Crystal	Space group	System	Method	Remark	Result	measured
Y₂Ru₂O₇ (yttrium ruthenate)	No. 227	-	optPBE-vdW	-	magnetic moment 0.25 μ_B/atom	-
AgAu3In4O8	R-3m	-	r2SCAN+D3(BJ)	-	theoretical minimum direct band gap 0.555 eV	-
UAsTe	No. 129	under biaxial strain of +1.5% in the (001) plane	AM05	-	near-Fermi-level density of states (DOS, window half-width ≈ 0.2 eV) 2.801 states/eV per atom; electron spin polarization in an energy window around EF 87.11 %; largest local spin magnetic moment μ_spin 2.037 μB; energy relative to the unstrained structure 3.338 meV per atom; direction-averaged in-plane stress σip (positive for tension) 1.655 GPa	unstrained UAsTe (I4/mmm): ordered moment 1.29 μB (for U, neutron diffraction)
stibnite antimony trisulfide	No. 62	uniaxial [001] strain of -0.75%	r2SCAN+D3(BJ)	-	longest Sb–neighbour distance in the first coordination sphere 2.839 Å; strain averaged over the two transverse directions 0.188 %	-
ordered ScHf₂.₅Zr₀.₅N₄	No. 139	at p = 4 GPa	vdW-DF3-opt2	-	theoretical band-gap energy 0.00 eV	-
Sc2InSe	R3m	-	GGA-PBEsol	-	near-Fermi-level density of states (DOS, window half-width ≈ 0.2 eV) 0.634 states/eV per atom; avg. Fermi velocity vF 3.494 10⁵ m/s	-
Ba₄Ga₃Ge	No. 25	-	WC	-	near-Fermi-level density of states (DOS, window half-width ≈ 0.2 eV) 0.968 states/eV per atom	-
KRhS₂	No. 160	-	HSE	-	cell volume per atom 20.0 Å³/atom	-
Ag₃TeSe₄	No. 65	uniaxial [001] strain of -0.5%	r²SCAN	-	longest Te–neighbour distance in the first coordination sphere 2.807 Å	-
Rb₂PdH₆	No. 225	ε_biax = +1% in the (001) plane, all other strains zero	vdW-DF-C09	doubtful	electron effective mass 0.88 mₑ	-
CaSi₂O₅	No. 15	lattice parameters set to CaGe₂O₅ values	M06	-	theoretical band-gap energy 6.30 eV	-
SmCo₃B	No. 221	lattice parameters set to SmRh₃B values	GGA-PBEsol	-	mean nearest-neighbour (NN) spacing 2.263 Å; mean bond length between the Co site and its 2 nearest neighbours 2.090 Å	-